First-principles data

Calculations on a (100)-oriented surface of CaMnFeGe2 (I-4m2) (3.9 Å film) with PBEsol yield a density of states within about 0.2 eV of the Fermi energy of 0.600 states/eV per atom, a spin polarization near EF of 16.36 % and a maximum site-projected spin moment of 3.052 μ_B.
Calculations on Ru substituting for Bi in Bi2Al4O9 (Pbam) (1 in 4) with WC yield a theoretical HOMO-LUMO gap of 0.021 eV.
With r2SCAN+SOC, we obtain for a (100)-oriented surface of Ba2CaReO6 (I4/m) (8.8 Å film) (remark: doubtful: it includes the strain energy of another functional's geometry) an E_surf of 1.1 J/m2.
With r2SCAN, we obtain for Ge-site Si in CuIrGeS4 (Imma) (1 in 4) a lattice parameter a of 6.952 Å, a b-axis length of 7.098 Å, a lattice constant c of 9.760 Å, a mean dopant-site bond length (CN = 6) of 2.339 Å and a relative variation of the volume per atom of -1.125 %.
With LDA, we obtain for a (10-10)-oriented surface of AgF (silver fluoride) (P6_3/mmc) (5.3 Å film) (remark: doubtful: the cell's symmetry or starting geometry may have kept it from a lower structure) a work function φ of 6.2 eV.
Calculations on Ga5PAs2Sb2 (I-4m2) with SevenNet-0 (machine-learned potential) (remark: without LO-TO splitting) yield a maximum zone-center phonon frequency (no LO-TO splitting) of 297 cm⁻¹.
Calculations on Te substituting for As (site 2 of 2) in In8N3As5 (I-4m2) (1 in 10) with vdW-DF3-opt1 yield a density of states within about 0.4 eV of the Fermi energy of 0.147 states/eV per atom.
With MACE-MPA-0 (machine-learned potential), we obtain for ordered Zn0.2Hg0.8Se0.4Te0.6 (Cm) an atomic volume of 33 Å3/atom.